Calculations on a (10-11)-oriented TlMg6Zn7Te7Se7 surface (R3) with DFT-r2SCAN yield a specific surface energy of 0.43 J m-2. Calculations on the (001) surface of Zr-V-Ir compound ZrVIr (Amm2) with DFT-r2SCAN yield a specific surface energy of 2.56 J m-2. With DFT-r2SCAN, we obtain for a (102)-oriented stannite Cu2HgSiTe4 surface a specific surface energy of 0.35 J m-2. With DFT-r2SCAN, we obtain for a (110)-oriented Mg27TeSe26 surface (F-43m) a specific surface energy of 0.53 J m-2. Calculations on a (210)-oriented B20 MnGe surface with DFT-r2SCAN yield a specific surface energy of 1.04 J m-2. Calculations on a (101)-oriented LiBa2YH4O2 surface (I4/mmm) with DFT-r2SCAN (remark: perhaps lowered by a distortion) yield a specific surface energy of 0.64 J m-2. Calculations on the (211) surface of Mg-Cu compound MgCu3 (Pm-3m) with DFT-r2SCAN yield a specific surface energy of 1.38 J m-2. With DFT-r2SCAN, we obtain for a (101)-oriented ZnB2O4 surface (I-4) (remark: may be polar) a specific surface energy of 1.33 J m-2. With DFT-r2SCAN, we obtain for the (110) surface of La8GaAl7O24 (Pm-3m) (remark: may be polar) a specific surface energy of 4.13 J m-2. Calculations on the (10-12) surface of samarium iridium boride (Sm2IrB3) (P6/mmm) with DFT-r2SCAN yield a specific surface energy of 1.42 J m-2. With DFT-r2SCAN, we obtain for the (401) surface of copper magnesium nickel oxide (Cu4Mg4NiO9) (Cm) (remark: may be polar) a specific surface energy of 0.97 J m-2. With DFT-r2SCAN, we obtain for a (001)-oriented Na4LiCu5O6F2 surface (P2_1/m) a specific surface energy of 0.30 J m-2.